DFT results

We ran HSE06-D3(BJ)//r²SCAN+rVV10 on a full inhibitor layer of butylamine (bound by BuNH2 + OH* → C4H10N* + H2O) on non-crystalline HfO2 with 6.7 surface OH groups per square nanometer (1.19 nm² slab cell, inhibitor loading 4.2 molecules/nm²) (remark: r2SCAN+rVV10 missed its lab check on layers' densities and losses; one patch of a glass that a learned potential made; the full layer is unfavourable at 200 °C and 100 Pa) and found that its average reaction energy per molecule is 0.26 eV and its reaction energy of putting back the most weakly held molecule is 0.30 eV.
We ran RPBE//r²SCAN+rVV10 on a full inhibitor layer of butanethiol (bound by BuSH → C4H9S* + ½ H2) on Mo(110)-(2×1)-O (0.5 ML, threefold hollow sites) (1.82 nm² slab cell, inhibitor loading 5.0 molecules/nm²) (remark: r2SCAN+rVV10 missed its lab check on layers' densities and losses) and found that its average reaction energy per molecule is -0.28 eV and its reaction energy of putting back the most weakly held molecule is 0.80 eV.
We ran r²SCAN+rVV10 on a full inhibitor layer of butyltrihydroxysilane (bound by Si(nBu)(OH)3 + OH* → SiC4H11O3* + H2O) on non-crystalline Al2O3 with 7.2 surface OH groups per square nanometer (1.11 nm² slab cell, inhibitor loading 3.6 molecules/nm²) (remark: this method missed its lab check on layers' densities and losses; one patch of a glass that a learned potential made; sensitive to the site; the slab has a lower form) and found that its average reaction energy per molecule is -1.10 eV and its reaction energy of putting back the most weakly held molecule is -1.22 eV.
When a full inhibitor layer of (dimethylamino)trimethylsilane (bound by SiMe3(NMe2) + H* → SiC3H9* + C2H7N) on α-cristobalite SiO2(101) surface with a single-silanol density of 4.9 nm⁻² (1.63 nm² slab cell, inhibitor loading 2.5 molecules/nm²) is calculated with rev-vdW-DF2//r²SCAN+rVV10 (remark: r2SCAN+rVV10 missed its lab check on layers' densities and losses), the average reaction energy per molecule is -0.90 eV and the reaction energy of putting back the most weakly held molecule is -0.88 eV.